Calculated properties

According to PET-MAD-S 1.6 (machine-learned potential), an As atom occupying a S lattice site (next to 1 Sn and 2 Ti) in a sheet of Hf₂Ti₂SnS₁₀ (1 out of 30) has an energy of substitution of 2.42 eV.

According to AM05, a Hf atom occupying an Y lattice site in YSc₂Pd₄In (R3̄m) (1 out of 4) (remark: doubtful: it includes the strain energy of another functional's geometry) has an energy of substitution of 0.03 eV.

According to r2SCAN+SOC, an Y atom occupying a La lattice site in Mg₃La₃PdAu₂ (P31m) (1 out of 9) has an energy of substitution of -0.10 eV.

According to r²SCAN, Rh substituting for Ir (site 2 of 3) in V3Ir5 (Amm2) (1 in 20) has an energy of substitution of 0.19 eV.

According to GGA-PBEsol, an Al atom occupying a Ga lattice site in AgCd₂GaTe₄ (I4̄2m) (1 out of 4) has an energy of substitution of -0.32 eV.

According to MS-B86bl, a P atom occupying an O lattice site in Y₄In₂O (P2₁/m) (1 out of 4) (remark: doubtful: it includes the strain energy of another functional's geometry) has an energy of substitution of 4.16 eV.

At the HSE06 level, Ga substituting for Hg in HgZn2Te3 (C2) (1 in 4) (remark: doubtful: it includes the strain energy of another functional's geometry) shows an energy of substitution of 0.63 eV.

According to PET-OMAD-S (machine-learned potential), In substituting for Al in V2Rh9Al (P4/mmm) (1 in 4) has an energy of substitution of 1.40 eV.

At the AM05 level, a Ga atom occupying a Zn lattice site in Sr₂ZnO₃ (C2/c) (1 out of 4) (remark: doubtful: it includes the strain energy of another functional's geometry) shows an energy of substitution of 0.56 eV.

According to PET-MAD-S 1.6 (machine-learned potential), an Al atom occupying a Ga lattice site in CoGaSn (F4̄3m) (1 out of 8) has an energy of substitution of -0.36 eV.

At the MACE-MPA-0 (machine-learned potential) level, a Zn atom occupying an Al lattice site in Ta₃Ru₄Al (P4/mmm) (1 out of 4) shows an energy of substitution of 1.02 eV.

According to r²SCAN, a Ga atom occupying a Hg lattice site in HgSbTeI (Cm) (1 out of 6) has an energy of substitution of 0.57 eV.

According to GGA-PBEsol, a Co atom occupying a Cu lattice site in Cu₂CrGaO₄ (C2/m) (1 out of 8) has an energy of substitution of 1.14 eV.

At the vdW-DF-cx level, Sr substituting for Ba in Ba2ZnAl7 (P-4m2) (1 in 8) (remark: doubtful: it includes the strain energy of another functional's geometry) shows an energy of substitution of 0.14 eV.

At the HSE06 level, an As atom occupying a P lattice site (site 3 of 3) in La₂Ni₄GeP₃ (Cmm2) (1 out of 9) shows an energy of substitution of 0.23 eV.

At the HSE06 level, C substituting for N (site 4 of 4) in Ga3AlN4 (R3m) (1 in 16) (remark: doubtful: it includes the strain energy of another functional's geometry) shows an energy of substitution of 4.82 eV.